DFT results

ordered YIn₀.₅Ga₀.₅ (#123)
functional: r2SCAN
unscreened Drude ħω_p: 3.88 eV
minimum principal-axis bare plasma energy ħω_p,min: 3.27 eV
lowest bulk plasmon energy: 12.84 eV
solar absorptivity of the opaque material: 41 %
visible light transmittance of a 10 nm film: 21 %
width of the photon-energy range with hyperbolic dispersion: 0.00 eV